Calculated properties

Task: estimate the r2SCAN result for Sc2Ti2O7 (C2/m) (+0.75% (010) biaxial strain).
Answer: cell volume per atom 13.3 Å^3/atom